Computed values

Calculations on MnAu2Zn (space group Fm-3m) with MACE-MPA-0 (machine-learned potential) yield an average volume per atom of 16.4 A^3/atom.